Calculated properties

Task: estimate the PBEsol ΔSCF on r²SCAN+rVV10 geometries result for a surface Al atom (bonded to 5 O; 0.6 Å below the adsorbate-free surface's top heavy atom) beside reacted ZnMe2 (split into CH3Zn (on O) and CH3 (on Al)) on clean α-Al2O3(0001) slab (surface coverage 0.73 nm⁻²) (remark: its lab check passed, but had no case like this; other products may be lower).
Answer: core-level Al 2p3/2 binding-energy shift (relative to the substrate's own line) -0.16 eV

Q: What does r²SCAN with HSE06 band edges give for calcium at the silicon position in Si2ON2 (space group No. 36) (at the chemical-potential limit giving the lowest formation energy, Δμ(Ca) = -3.19 eV, Δμ(Si) = -1.6 eV (elemental references)) (remark: not converged with the cell's size; not checked against measurements)?
A: The formation energy with Fermi level at valence band top (charge -2) is 11.87 eV and the formation energy with Fermi level in mid gap is 5.26 eV.

Task: estimate the HSE06 ΔSCF on r²SCAN+rVV10 geometries result for a B atom (bonded to 3 H, and to O of the surface) of intact adsorbed BH3 on low-cristobalite SiO2 (101) facet terminated by single silanols at 4.9/nm² (surface coverage 0.61 nm⁻²) (remark: not checked against measurements).
Answer: core-level B 1s binding-energy shift (relative to B bonded to 3 H in gaseous BH3) -2.92 eV

Q: What does detailed balance with unit sticking on optB88-vdW//rev-vdW-DF2 give for C2H2 adsorbed on Ru(10-15) (remark: the same calculation in rev-vdW-DF2 missed its lab check on binding energies)?
A: The log10 of the desorption rate constant in s⁻¹ (200 °C) is -16.2, the log10 of the desorption rate constant in s⁻¹ (300 °C) is -10.5 and the log10 of the desorption rate constant in s⁻¹ (400 °C) is -6.4.

Q: What does HSE06//r²SCAN+rVV10 give for Si(111), with one CH3 on each top Si atom (remark: a thin slab's edges, which may be those of its other face)?
A: The valence band maximum relative to the vacuum level is -4.22 eV and the conduction band minimum relative to the vacuum level is -2.56 eV.

Q: What does harmonic transition-state theory on RPBE//rev-vdW-DF2 give for the BO dissociation step (BO* → B* + O*) on PtSi(011) with Si termination in the b < a < c setting?
A: The log10 of the forward rate constant in s⁻¹ (200 °C) is -12.4, the log10 of the forward rate constant in s⁻¹ (300 °C) is -7.9 and the log10 of the forward rate constant in s⁻¹ (400 °C) is -4.8.

Q: What does optB86b-vdW on r²SCAN geometries give for Ag migration by the vacancy mechanism in TiN (space group Fm-3m) (on Ti's site, paired with a vacancy of Ti) (remark: not checked against measurements; activation energies built on it missed their lab check)?
A: The migration barrier (in all three dimensions) is 3.35 eV and the top of the highest hop in which the guest moves (above the lowest guest-vacancy pair) is 0.54 eV.

Task: estimate the HSE06 on r²SCAN geometries result for a Ga atom (bonded to 4 O; 3.78 Å from the defect) at an O vacancy holding two H (charge +2; as one H on metal and a hydroxyl; the missing O was bonded to 2 In and 1 Zn; nearest metals In at 2.1 Å, In at 2.1 Å, Zn at 2.6 Å, Zn at 3.6 Å and Zn at 3.6 Å) in a-InGaZnO4 (low density, 5.53 g/cc) (remark: such values missed their lab check; a learned potential made the glass).
Answer: quadrupole coupling C_Q of ⁷¹Ga 20.7 MHz